Ba$_5$Se$_4$S (space group Immm, #71), mobile electrons / r2SCAN + SOC / Seebeck coefficient at 900 K and a carrier concentration of 1e+18 cm⁻³ -642 μV K⁻¹ / Seebeck coefficient at 900 K and a carrier concentration of 1e+19 cm⁻³ -444 μV K⁻¹ / Seebeck coefficient at 900 K and a carrier concentration of 1e+20 cm⁻³ -251 μV K⁻¹ / Seebeck coefficient at 900 K and a carrier concentration of 1e+21 cm⁻³ -91 μV K⁻¹
Sn$_2$Mg$_3$Ba (space group C2/m, #12), positive charge carriers (holes) / HSE06 + SOC / Seebeck coefficient at 300 K and a carrier concentration of 1e+18 cm⁻³ 14 μV K⁻¹ / Seebeck coefficient at 300 K and a carrier concentration of 1e+19 cm⁻³ 14 μV K⁻¹ / Seebeck coefficient at 300 K and a carrier concentration of 1e+20 cm⁻³ 15 μV K⁻¹ / Seebeck coefficient at 300 K and a carrier concentration of 1e+21 cm⁻³ 12 μV K⁻¹
monoclinic Dy$_2$O$_3$, positive charge carriers (holes) / r2SCAN + SOC / Seebeck coefficient at 600 K and a carrier concentration of 1e+18 cm⁻³ 815 μV K⁻¹ / Seebeck coefficient at 600 K and a carrier concentration of 1e+19 cm⁻³ 617 μV K⁻¹ / Seebeck coefficient at 600 K and a carrier concentration of 1e+20 cm⁻³ 419 μV K⁻¹ / Seebeck coefficient at 600 K and a carrier concentration of 1e+21 cm⁻³ 227 μV K⁻¹
Cu$_3$Pt$_9$B$_5$ (space group P$\bar{6}$2m, #189) / HSE06 + SOC / electrical conductivity per relaxation time σ/τ of the undoped material at 300 K 210 ×10¹⁸ per Ω m s / electrical conductivity per relaxation time σ/τ of the undoped material at 600 K 220 ×10¹⁸ per Ω m s / electrical conductivity per relaxation time σ/τ of the undoped material at 900 K 220 ×10¹⁸ per Ω m s
ZnBaCl$_4$ (space group Pnna, #52) / r2SCAN+rVV10 / per-axis rms displacement of Ba atoms from equilibrium at 298 K 0.134 Å / per-axis rms displacement of Zn atoms from equilibrium at 298 K 0.152 Å / per-axis rms displacement of Cl atoms from equilibrium at 298 K 0.168 Å
ilmenite-type NbLiO$_3$ (space group R$\bar{3}$, #148), mobile electrons / r2SCAN + SOC / Seebeck coefficient at 900 K and a carrier concentration of 1e+18 cm⁻³ -870 μV K⁻¹ / Seebeck coefficient at 900 K and a carrier concentration of 1e+19 cm⁻³ -671 μV K⁻¹ / Seebeck coefficient at 900 K and a carrier concentration of 1e+20 cm⁻³ -473 μV K⁻¹ / Seebeck coefficient at 900 K and a carrier concentration of 1e+21 cm⁻³ -274 μV K⁻¹
MgBiO$_2$F (space group P4mm, #99), at 600 K / r2SCAN+rVV10 / wavenumber below which modes carry 50% of the heat in a polycrystal with 100 nm grains 66 cm⁻¹ / wavenumber below which modes carry 90% of the heat in a polycrystal with 100 nm grains 433 cm⁻¹
chalcopyrite InAgTe$_2$, mobile electrons / r2SCAN + SOC (remark: The undoped crystal's own electrons and holes change the coefficient by 10 μV/K or more up to 10¹⁸ per cm³ at 900 K, and the second set's often at heavier doping and lower temperature too. Those values hang on the gap, and on giving electrons and holes the same relaxation time. r2SCAN usually makes a gap too narrow. HSE06 gives these bands a gap of 0.79 eV) / max. power factor/τ (T = 300 K) 0.88 ×10¹⁰ W/(m K² s) / max. power factor/τ (T = 600 K) 2.5 ×10¹⁰ W/(m K² s) / max. power factor/τ (T = 900 K) 7.8 ×10¹⁰ W/(m K² s)